First-principles data

WC gives gallium niobate (space group #216) a lowest optical phonon at the zone centre (negative if imaginary) of -33.94 cm⁻¹.